DFT results

formula & space group & system & functional & remark & result \\
\hline
hydroxylated α-cristobalite SiO$_{2}$(101) (single silanols, 4.9 OH/nm²) & - & O atom (in C4H11HfO3; bonded to C and Hf; one of 2 alike) of the adsorbed product of the step O-Hf(OEt)3* + H2O → O-Hf(OH)(OEt)2* + EtOH (earlier: Hf(OEt)4 monomer binds at O-H and loses OEt as EtOH), θ = 0.61 nm⁻² & PBEsol ΔSCF on r2SCAN+rVV10 geometries & its lab check passed, but had no case like this; the product may have lower forms & O 1s BE (vs. E$_{vac}$ of the adsorbate-free surface, one-point calibration to experiment) 537.13 eV; ΔE$_{B}$(O 1s) relative to the substrate line -0.81 eV \\
β-Si$_{3}$N$_{4}$ & P6$_{3}$/m & N-site As, charge -3, spin 1/2, on the N site with 3 Si at a mean 1.74 Å, about C1 symmetry, nucleus: Si with 4 N at 1.75 to 1.79 Å, 2.63 Å from the atom with the most spin & HSE06 & this charge is never the stable one; the isotropic part lacks core polarization & eigenvalue of A(²⁹Si) closest to zero -17.1 MHz; ²⁹Si A-tensor principal component of second-largest magnitude -17.6 MHz; largest-magnitude principal value of the ²⁹Si hyperfine tensor -26.2 MHz \\
uncovered Ir(111) surface & - & reaction SiH2Cl2 → SiH2Cl* + Cl* (dissociative adsorption), lateral cell area of 1.02 nm² & RPBE//r2SCAN+rVV10 & not checked against measurements; other bonds change too & product energy referenced to the separated reactants -0.82 eV \\
amorphous 1:1:4 indium-gallium-zinc oxide & - & O atom (bonded to 1 Ga and 2 Zn at 1.85 to 1.97 Å), quenched sample no. 2, free of defects & HSE06 on r2SCAN geometries & such values missed their lab check; a learned potential made the glass & ¹⁷O QCC (C_Q) 4.62 MHz \\
Sn on Ga's site with added H near the interface of amorphous Al2O3 on amorphous InGa3Zn2O8 & - & 6.3 Å into the amorphous InGa3Zn2O8 from interface 1 & r2SCAN & one site in one model; one charge is only metastable; the glass itself may hold the carrier; includes a wider rearrangement of the stack; its depth differs with its charge; the same calculation in HSE06 missed its lab check & thermodynamic transition level ε(+2/0) relative to the valence band maximum of amorphous InGa$_{3}$Zn$_{2}$O$_{8}$ 2.51 eV \\
isolated Rh adatom on the bare GaAs(110) surface & - & - & HSE06+D3(BJ)//r2SCAN+rVV10 & the same calculation in r2SCAN+rVV10 missed its lab check on metal adatoms; it lies within the top layers, so is no ordinary adatom & E$_{ad}$, free-atom reference (negative for exothermic adsorption) -4.177 eV \\
*Rh(CH$_{2}$CHCH$_{2}$)$_{2}$ + *H → *Rh(CH$_{2}$CHCH$_{2}$) + *CH$_{3}$CHCH$_{2}$ on Rh(211) & - & - & optB88-vdW//rev-vdW-DF2 & the same calculation in rev-vdW-DF2 missed its lab check; the saddle is only one stage's, and another may be higher; DFT didn't follow the whole path; an earlier saddle may be higher & activation barrier from reactants adsorbed at infinite separation 0.88 eV \\
cuprite Cu$_{2}$O & - & Cu-site Pt & HSE06 & - & ZPL position for hole capture by a center of charge -1 1.16 eV; reorganization energy for hole capture by the q = -1 defect 0.07 eV; peak emission energy E$_{em}$ for hole capture at charge -1 (if radiative) 1.09 eV; emission FWHM at room temperature for hole capture in charge state -1 0.15 eV \\
bare Cu(111) & - & Cr atom (in C5CrO5; bonded to 5 C, and to 2 Cu of the surface) of reacted Cr(CO)6 (split into C5CrO5 (on Cu) and CO (on Cu)), coverage 1.14 per nm² & r2SCAN ΔSCF on r2SCAN+rVV10 geometries & its lab check passed, but had no case like this; its calibration, in a metal, may not carry over; other products may be lower; less sure for a transition metal in a compound & Fermi-referenced Cr 2p3/2 XPS binding energy calibrated to a single measured peak 574.33 eV \\
Hf$_{2}$Pt$_{3}$ & I4/mmm & geometry optimized at the r²SCAN level & HSE06 + Boltzmann transport with a constant mean free path & the same calculation in r2SCAN missed its lab check; the lattice has imaginary phonons at 295 K in one or more functionals; a component's sign depends on the scattering that is assumed & ordinary low-field Hall coefficient R$_{H}$ for B ∥ a at 295 K (negative for electrons) 1.57 ×10⁻¹⁰ m³/C; low-field ordinary Hall coefficient R$_{H}$ at 295 K for B ∥ c 0.180 ×10⁻¹⁰ m³/C; directionally averaged low-field Hall coefficient R$_{0}$ at T = 295 K 1.10 ×10⁻¹⁰ m³/C \\
gaseous GaH(NH3) & - & name: amminehydridogallium & CCSD(T)//ωB97X-D3(BJ) & not checked against measurements; the ion is at best metastable; a dipole-bound anion wouldn't show in this basis & adiabatic electron affinity EA_ad (anion fragments into a weakly bound complex) -0.06 eV \\
Mo & Im$\bar{3}$m & midpoint of the 1/2[1$\bar{1}$1](110) slip path, short repeat cell & RPBE on r2SCAN geometries & not checked against measurements & GSF energy per unit area 1377 mJ/m² \\
H/Si(001)-(2×1), H-covered everywhere but the reaction site & - & reaction Si2H6(g) → SiH3* + SiH3* (dissociative adsorption; SiH3 goes to the Si atom and SiH3 to the Ge atom) at the two atoms of one dimer (bare Si and bare Ge), lateral cell area of 2.36 nm² & transition-state theory on rev-vdW-DF2//r2SCAN+rVV10 & r2SCAN+rVV10 missed its lab check on barriers & log10 of the rate in s⁻¹ per unoccupied site for gas-phase reactant at 1 Torr crossing the barrier at 400 °C -0.6; log10 of the rate in s⁻¹ per unoccupied site for gas-phase reactant at 1 Torr crossing the barrier at 600 °C -0.1; log10 of the rate in s⁻¹ per unoccupied site for gas-phase reactant at 1 Torr crossing the barrier at 800 °C 0.3; log10 of the rate in s⁻¹ per unoccupied site for gas-phase reactant at 1 Torr crossing the barrier at 1000 °C 0.6; lg(k/s⁻¹), adsorbed state → TS, at 400 °C 6.6; lg(k/s⁻¹), adsorbed state → TS, at 600 °C 7.9 \\
amorphous 1:1:2 indium-gallium-zinc oxide & - & Ga atom (bonded to 4 O; 3.17 Å from the defect) at an O vacancy holding one H (charge -1; as H on metal; the missing O was bonded to 2 Ga and 1 Zn; nearest metals In at 1.8 Å, Zn at 2.1 Å, Ga at 2.7 Å, In at 3.0 Å and Ga at 3.1 Å) & r2SCAN & not checked against measurements; a learned potential made the glass; it may ionize in a larger cell; metals trap two of the electrons, and in HSE06 such forms are almost never as stable as charge +1; without the cell's charged background, about 0.2 eV higher per unit of positive charge; with the core hole its sign may differ & Ga 1s binding energy shift in the initial-state approximation, relative to the Ga mean in the pristine film -0.21 eV; initial-state gallium 1s core-electron binding energy minus that of the same atom without the defect 0.28 eV \\
gaseous TaBr2 & - & name: tantalum dibromide & CCSD(T)//ωB97X-D3(BJ) & not checked against measurements; a ground state's spin is unsure & vertical ionisation energy (VIE) 7.88 eV; adiabatic ionisation energy 7.66 eV; electron affinity (vertical) 1.62 eV; adiabatic electron affinity EA_ad 1.78 eV; negative-ion vertical detachment energy 1.82 eV \\
GaN & - & nitrogen monovacancy (V_N), +3 charge state, 1 × 10²⁰ defects per cm³, excluding scattering by free carriers, isotropic average & PBEsol (partly with r2SCAN force constants) + T-matrix and Boltzmann transport & the same calculation in r2SCAN missed its lab check on dopants that give free carriers; the defect's scattering is probably a little low; a lower structure may have been missed; this charge state may not be the stable one & lattice thermal conductivity κ$_{L}$ at 200 K 126 W/(m K); lattice thermal conductivity κ$_{L}$ at 400 K 72.5 W/(m K); lattice thermal conductivity κ$_{L}$ at 600 K 53.3 W/(m K) \\
a-HfO$_{2}$ on a-In$_{2}$O$_{3}$ & - & Hf atom (bonded to 6 O at 2.00 to 2.24 Å; 5.7 Å into the amorphous HfO2 from the interface) in a stack & PBEsol ΔSCF on HSE06 geometries & atoms' shifts narrowly missed their lab check; one small model of the interface; the frozen core made Hf's shifts 21% too large in test molecules & Hf 4f binding energy shift relative to the average inside the amorphous HfO$_{2}$ 0.12 eV; initial-state contribution to the Hf 4f core-level shift relative to the mean line inside the amorphous HfO$_{2}$ 0.14 eV; Hf 4f binding-energy shift due to final-state effects (reference: average line inside the amorphous HfO$_{2}$ film) -0.02 eV \\
gaseous MoOCl(NEt2)⁻ & - & doublet, anion of: chloro(diethylamido)oxomolybdenum & B2GP-PLYP-D3(BJ)//ωB97X-D3(BJ) & - & quartet-state electronic energy with respect to the doublet state 0.31 eV \\
bare Ru(0001) slab & - & reaction Ru(dmbd)(CO)3 → Ru(dmbd)(CO)2* + CO* (Ru(dmbd)(CO)3 = tricarbonyl(2,3-dimethylbutadiene)ruthenium) at a full inhibitor layer of pyridine (bound by pyridine → pyridine*; 2.5 per nm²), less one molecule per cell,, slab cell with a surface area of 1.57 nm² & r2SCAN+rVV10 & an unconfirmed saddle & shorter of the two reacting Ru-C distances at the TS 2.28 Å; longer reacting Ru-C distance at the transition state 2.44 Å; reacting Ru···Ru separation at the saddle point 2.77 Å \\
wurtzite Ga$_{0.75}$Sc$_{0.25}$N doped with 16.7% In on the cation sites & - & zero external stress, single Ga$_{28}$Sc$_{12}$In$_{8}$N$_{48}$ SQS cell, concerted ferroelectric switching via layered hexagonal geometry & HSE06 on r2SCAN+rVV10 geometries & - & calculated band-gap energy (at the transition state) 2.40 eV \\
the reaction CH2CHCHC* → CHCHCHC* + H* on Si-terminated hexagonal MoSi2(10-11) & - & - & optB88-vdW//rev-vdW-DF2 & not checked against measurements & ΔE$_{rxn}$ (species adsorbed separately) -0.19 eV \\
Al & Fm$\bar{3}$m & vanadium replacing aluminum at the intrinsic stacking fault on the (111) plane & r2SCAN & this method missed its lab check; the reference site may not be converged & change in fault energy per 1% of sites, estimated for a dilute random solid solution -1.3 mJ/m² \\
heavily doped SiGe (F-43m) with 1.56% substitution of Si by Ga ([Ga] = 3.7×10²⁰ cm⁻³) & - & ordered alloy, periodic dopants in charge state q = 0, undoped lattice parameters from r2SCAN, w/o SOC & r2SCAN & not checked against measurements & E$_{V}$ − E$_{F}$ 0.187 eV; E$_{CBM}$ − E$_{F}$ 0.920 eV \\
one Mo atom on free-standing monolayer 1H-WS2 with two neighbouring S vacancies in the upper face & - & where it lands from below & r2SCAN+rVV10 & this method missed its lab check & height above the mid-plane of the sheet -3.02 Å \\